Calculated properties

Compound & Symmetry & Method & Magnetic moment at the Mn site [μ_B] & Magnetic moment at the V site [μ_B] \\
\hline
V$_2$MnAg$_2$BaO$_8$ & #147 & r2SCAN+U & 4.18 & 0.09 \\